{"compound": "vacuum-separated HfO2 (110) slab containing 6 cation planes and constructed from the tetragonal structure (space group P42/nmc)", "system": "indexed in a 3.6 × 3.6 × 5.2 Å basis, double-sided NH3 adsorption, 1 per side per 26 Å² cell", "method": "one-shot HSE06 on r2SCAN+rVV10 orbitals and geometries", "remark": "not checked against measurements; the film left that phase as it relaxed, and what it became depends on the search; the bare film was held to its symmetry", "E_ads per NH3 on the clean slab (negative if exothermic) [eV]": -2.508}
{"compound": "a-InGaZnO (In:Ga:Zn = 3:1:2)", "system": "In atom (bonded to 6 O at 2.09 to 2.28 Å), non-defective cell, melt-quench realization 3", "method": "r2SCAN with semicore states", "remark": "such values missed their lab check, which had only other elements; a learned potential made the glass", "¹¹⁵In C_Q [MHz]": -149}
{"compound": "(2×2)-O/Ru(0001) (0.25 ML, hcp hollow)", "system": "Si atom (bonded to 3 Cl and Si, and to O and Ru of the surface) of intact adsorbed Si2Cl6, adsorbate coverage of 0.99 per nm²", "method": "RPBE ΔSCF on r2SCAN+rVV10 geometries", "remark": "its lab check passed, but had no case like this; at best metastable, as a reacted form is lower", "E_B(Si 2p3/2) (E_F = 0, calibrated to one experimental line) [eV]": 101.33}
{"compound": "aqueous ligand exchange reaction [MoO2(O2)2]²⁻ + H2O2 → [MoO(O2)3]²⁻ + H2O", "system": "ligand, in any protonation state: peroxide", "method": "DLPNO-CCSD(T)/CBS//B3LYP-D4 plus ωB97M-V/SMD solvation with no outer waters", "remark": "not checked against measurements, and ωB97M-V/SMD's mean absolute error on binding constants is 8.1 log units", "log_10 K (25 °C)": 3.0}
{"compound": "surface reaction MoO2Br2_ads + Si_ads → MoO2Br_ads + SiBr_ads on Si-terminated tetragonal MoSi2(112)", "method": "RPBE//rev-vdW-DF2", "activation energy relative to the separately adsorbed reactants [eV]": 1.00}
{"compound": "clean AlN(10-10) surface", "system": "surface N atom (bonded to 3 Al, and to Si of the adsorbate; 0.2 Å above the adsorbate-free surface's top heavy atom) beside reacted SiMe3Cl (split into C3H9Si (on Al and N) and Cl (on Al)), adsorbate coverage of 1.08 per nm²", "method": "PBEsol ΔSCF on r2SCAN+rVV10 geometries", "remark": "its lab check passed, but had no case like this; other products may be lower", "N 1s core-electron binding energy (CEBE) from the adsorbate-free substrate's vacuum level on a scale anchored to one measured line [eV]": 402.22, "N 1s BE shift from the substrate signal [eV]": 0.87}
{"compound": "Ta at the Σ11 (113)[1-10] symmetric tilt grain boundary in fcc Rh", "system": "one solute atom per 0.84 nm²", "method": "RPBE", "remark": "only its sign in r2SCAN was checked against measurements", "Rice-Wang change in work of separation per solute atom, solute left in its as-cleaved position (negative if embrittling) [eV]": 0.06}
{"compound": "orthorhombic tritantalum pentanitride", "system": "Si_Ta defect, Wyckoff position 8f, coordinated by 6 N at 2.09 Å on average", "method": "DD-RSH-CAM", "remark": "a further charge may be stable; this method missed its lab check", "most positive thermodynamically stable charge state [e]": 3, "minimum stable charge state [e]": -1}